Computed values

Crystal	Space group	System	Theory	Remark	Solute-induced change in volume ΔV per atom of chlorine, referenced to the pure matrix [Å3]
TiN	Fm3̄m	ordered alloy with Cl on 1 of 8 N sites, neutral Ti8N7Cl cell of symmetry Fm-3m	r2SCAN	good to about 1 Å³	12.2